DFT results

Hf_Mo with an adjacent S vacancy in freestanding single-layer 2H-MoS<sub>2</sub> was studied in r²SCAN+rVV10 (remark: not checked against measurements), where its formation energy when neutral (from hcp Hf, bcc Mo and α-S) equals 2.33 eV.

the reaction SiCl* → Cl* + Si* on Ru/Si-terminated CsCl-type RuSi(110) was studied in rev-vdW-DF2, where its Si–Cl distance in the transition state, breaking bond equals 2.49 Å, its abs(ν<sub>imag</sub>) at the TS, rigid slab equals 91 cm-1, its q<sub>Bader</sub>(ads) at the TS equals 0.04 e and its zero-point energy correction to the forward activation energy equals -0.03 eV.

An O atom (neighbours Ga at 1.97 Å (which has 5 O), Zn at 2.11 Å (5 O), In at 2.16 Å (5 O), In at 2.33 Å (4 O); 3.54 Å from the defect) at an O vacancy (charge 0; the missing O was bonded to 2 In, 1 Ga and 1 Zn; nearest metals In at 1.9 Å, Zn at 2.0 Å, Ga at 2.0 Å, In at 2.1 Å and Zn at 3.3 Å) in amorphous InGaZnO<sub>4</sub> (broadened by 1 eV, energy scale aligned to the experimental peak of ZnO) was studied in LAK with a full core hole on r²SCAN geometries (remark: such values missed their lab check; a learned potential made the glass), where its O K-edge onset energy (σ = 0.25 Mb) equals 531.91 eV, its spectral centroid E<sub>c</sub> of the oxygen K-edge absorption in the range 528 to 548 eV equals 538.39 eV, its O K-edge NEXAFS peak position (1st of 3) equals 534.1 eV, its energy of the 2nd of 3 maxima in the oxygen K-edge X-ray absorption spectrum equals 542.1 eV and its E<sub>peak</sub> (O K-edge absorption, peak 3 of 3) equals 545.3 eV.

a shorted metal-ferroelectric-metal structure of Pca2_1 Hf<sub>0.5</sub>Zr<sub>0.5</sub>O<sub>2</sub>(111) with Ru(0001) as top and bottom electrodes (6 cation planes thick, ordered alloy, hcp Ru strained to fit the film, abrupt single-domain model, polarization counted from cubic fluorite, with 1/2 O removed and 1/2 N added for each outermost cation at its top interface, polarized toward the top interface) was studied in LDA on r²SCAN+rVV10 geometries (remark: not checked against measurements), where its shift in the top-electrode electron injection barrier, referenced to the stoichiometric interface equals -0.34 eV.

Within r²SCAN+rVV10//rev-vdW-DF2, the reaction 1/2 [RuCl2(CO)3]2(g) → Ru(s) + Cl2(g) + 3 CO(g) (remark: this method missed its lab check, putting depositions too far uphill) is found to have an E<sub>elec</sub>(products) − E<sub>elec</sub>(reactants) of 5.40 eV, a Gibbs free energy change at 200 °C for gaseous reactants and products each at 1 bar of 2.76 eV, a Gibbs free energy change at 300 °C for gaseous reactants and products each at 1 bar of 2.26 eV and a Gibbs free energy change at 400 °C for gaseous reactants and products each at 1 bar of 1.77 eV.

Interstitial Al in diamond-cubic Ge (Fd-3m) was studied in r²SCAN with HSE06 band edges (remark: a lower state may be missing; this method missed its lab check), where its most positive stable charge state equals 1 e and its lowest stable net charge equals 0.00 e.

Within r²SCAN + T-matrix and Boltzmann transport, substitutional nitrogen on the oxygen site in wurtzite beryllium oxide (P6<sub>3</sub>mc) (neutral spin-1/2 defects at 1×10²⁰ cm⁻³, direction-averaged) (remark: this method missed its lab check; leaves out scattering by the defect's spin or reorientation) is found to have a drop in κ<sub>lat</sub> at T = 300 K of 42 % and a thermal resistivity increment ΔW (300 K) of 2.0 m K/kW.

Within DFT (PBEsol), P42/nmc tetragonal HfO<sub>2</sub> containing 3.12% tellurium on the metal sites (unstressed, disorder represented by a single Hf<sub>31</sub>TeO<sub>64</sub> quasirandom cell) (remark: not checked against measurements; the tetragonal cell is distorted, and is tetragonal only on average; the cell is held, and may deform if free) is found to have a mean high-frequency relative permittivity of 5.24.

Chromium diffusing by the vacancy mechanism in copper dialuminide (I4/mcm) (substitutional on the Al site, paired with V_Al) was studied in RPBE on r²SCAN geometries (remark: the same calculation in r2SCAN missed its lab check; an upper bound), where its extrinsic diffusion activation energy (fixed vacancy concentration) equals 0.57 eV.

A Zn atom (bonded to 5 O; to 4 O without the defect; 3.88 Å from the defect) at interstitial H (charge -1; as H on metal; nearest metals Zn at 1.6 Å, Zn at 1.9 Å, Zn at 2.6 Å, Zn at 2.8 Å and Zn at 2.9 Å) in amorphous In-Ga-Zn-O (In:Ga:Zn = 1:1:4) was studied in DFT (r2SCAN) (remark: such values missed their lab check; a learned potential made the glass; usually not the lowest form at this charge; includes a lasting rearrangement of the glass), where its C_Q(⁶⁷Zn) equals -13.3 MHz and its EFG asymmetry parameter η equals 0.40.

Within hybrid DFT (HSE06), interstitial H in amorphous In-Zn oxide (In:Zn = 5:1) (remark: a learned potential made the glass; not checked against measurements; the RPA puts such levels lower in energy) is found to have a between-sample standard deviation of the +1/-1 thermodynamic transition level, with each charge state at its energetically most favorable site and the -1 state restricted to the hydride of 0.07 eV.

an isolated neutral Tc–Ta atom pair (lowest electronic state found, head-on collision, vs. center-of-mass energy) was studied in scalar-relativistic LDA (remark: not checked against measurements), where its minimum internuclear distance at a collision energy of 300 eV equals 0.930 Å, its minimum internuclear distance at a collision energy of 1000 eV equals 0.708 Å and its minimum internuclear distance at a collision energy of 3000 eV equals 0.523 Å.

an isolated neutral B–Br atom pair (state: lowest found, energy reference: free atoms) was studied in scalar-relativistic MP2 (remark: not checked against measurements), where its interatomic potential energy U(r) at r = 0.9 Å equals 57.36 eV, its interatomic potential energy U(r) at r = 1 Å equals 34.72 eV, its interatomic potential energy U(r) at r = 1.1 Å equals 19.73 eV, its interatomic potential energy U(r) at r = 1.2 Å equals 10.00 eV, its interatomic potential energy U(r) at r = 1.3 Å equals 3.825 eV and its interatomic potential energy U(r) at r = 1.4 Å equals -0.009 eV.

gaseous FeCpEt(CO) (name: carbonyl(cyclopentadienyl)(ethyl)iron) was studied in binary-encounter-Bethe (BEB) theory on Hartree-Fock orbitals with an ωB97M-V threshold (remark: not checked against measurements; Hartree-Fock's electronic state may differ from DFT's; a ground state's spin is unsure), where its ionization rate constant K<sub>iz</sub> for Maxwellian electrons at T<sub>e</sub> = 2 eV equals 1.2e-15 m³/s, its ionization rate constant K<sub>iz</sub> for Maxwellian electrons at T<sub>e</sub> = 3 eV equals 6.3e-15 m³/s, its ionization rate constant K<sub>iz</sub> for Maxwellian electrons at T<sub>e</sub> = 5 eV equals 3.1e-14 m³/s and its ionization rate constant K<sub>iz</sub> for Maxwellian electrons at T<sub>e</sub> = 10 eV equals 1.5e-13 m³/s.

Within rev-vdW-DF2, the reaction HCOOH* + F* → HCOO* + HF* on the Ir(211) surface (remark: the saddle is mainly another motion than the bond's breaking) is found to have an O–H distance in the transition state, breaking bond of 1.47 Å, a H-F bond length in the transition state (forming bond) of 1.01 Å, an abs(ν<sub>imag</sub>) at the TS, rigid slab of 246 cm-1, a q<sub>Bader</sub>(ads) at the TS of -0.61 e and a zero-point energy correction to the forward activation energy of -0.05 eV.

Within ωB97M-V//r²SCAN+rVV10, SiCl<sub>4</sub> on an isolated h-BN monolayer (no support) (non-dissociative adsorption, θ = 0.74 nm⁻²) (remark: not checked against measurements) is found to have an E<sub>slab</sub>+ads − E<sub>slab</sub> − E<sub>ads</sub>,free of -0.43 eV.

B on Si's site in β-Si3N4 (P63/m) (charge -1, no free-carrier scattering, averaged over directions) was studied in PBEsol (partly with r²SCAN force constants) + T-matrix and Boltzmann transport (remark: the same calculation in r2SCAN missed its lab check on dopants that give free carriers; the defect's scattering is probably a little low; this method makes the pure crystal's conductivity far too high; a defect's relative effect may be much too large), where its defect concentration n<sub>d</sub> that lowers κ<sub>L</sub> by 10% at 300 K equals 5.3e+19 per cm³ and its defect concentration n<sub>d</sub> that lowers κ<sub>L</sub> by 50% at 300 K equals 9e+20 per cm³.

A defect pair of an interstitial hydrogen atom and substitutional vanadium on the silicon site in 4H-silicon carbide (P6<sub>3</sub>mc) (4H polytype, charge 0, Cs symmetry, local vibrational mode: the highest of 3, mainly a stretch of C-H) was studied in PBEsol at r²SCAN's lattice (remark: rough, as the stretch pulls hard on its neighbours), where its ω<sub>harm</sub> equals 2548 cm-1.

Within PBE0-D3(BJ)//ωB97X-D3(BJ), the gas-phase electron–TaOF collision process yielding the TaO⁺ fragment ion, a neutral F atom and 2 free electrons (remark: not checked against measurements) is found to have a thermochemical threshold E<sub>th</sub>(0 K) of 13.74 eV.

CH<sub>2</sub>NH<sub>2</sub>* → CHNH<sub>2</sub>* + H* on Al/Ir-terminated IrAl(110) was studied in optB88-vdW//rev-vdW-DF2 (remark: the same calculation in rev-vdW-DF2 missed its lab check), where its reaction barrier measured from the adsorbed reactant equals 0.68 eV.

Within optB88-vdW//rev-vdW-DF2, an adlayer of Me-amd on Ni/Si-terminated NiSi(111) (1.16 nm² cell, Me-amd: N,N'-dimethylacetamidinate) (remark: not checked against measurements) is found to have a mean energy of formation per adspecies at a surface density of 0.9 nm⁻², relative to CH<sub>4</sub>(g), NH<sub>3</sub>(g) and H<sub>2</sub>(g) of 2.26 eV, a mean energy of formation per adspecies at a surface density of 1.7 nm⁻², relative to CH<sub>4</sub>(g), NH<sub>3</sub>(g) and H<sub>2</sub>(g) of 2.40 eV, a mean energy of formation per adspecies at a surface density of 2.6 nm⁻², relative to CH<sub>4</sub>(g), NH<sub>3</sub>(g) and H<sub>2</sub>(g) of 2.44 eV and a mean energy of formation per adspecies at a surface density of 3.5 nm⁻², relative to CH<sub>4</sub>(g), NH<sub>3</sub>(g) and H<sub>2</sub>(g) of 2.83 eV.

Substitutional aluminum in niobium (Im-3m) was studied in r²SCAN + defect scattering theory, where its Δρ<sub>0</sub>/c in the dilute limit equals 4.83 μΩ cm per at.%.

Within ωB97M-V//ωB97X-D3(BJ), gas-phase elimination of an atomic bromine anion from ReBr<sub>3</sub>⁻ to leave ReBr<sub>2</sub> (remark: not checked against measurements) is found to have a dissociation energy D_0 of 2.13 eV.

An inhibitor layer of aniline (bound by aniline + OH* → C6H6N* + H2O) on model native oxide of Cu: Cu<sub>2</sub>O(100), bridging OH coverage 5.6 per nm² (1.43 nm² supercell) was studied in r²SCAN+rVV10 (remark: this method missed its lab check on layers' densities and losses), where its incremental reaction energy per molecule from 0 to 0.7 molecules per nm² equals -0.31 eV, its incremental reaction energy per molecule from 0.7 to 1.4 molecules per nm² equals -0.42 eV, its incremental reaction energy per molecule from 1.4 to 2.1 molecules per nm² equals -0.44 eV, its incremental reaction energy per molecule from 2.1 to 2.8 molecules per nm² equals -0.54 eV, its incremental reaction energy per molecule from 2.8 to 3.5 molecules per nm² equals -0.32 eV and its incremental reaction energy per molecule from 3.5 to 4.2 molecules per nm² equals -0.53 eV.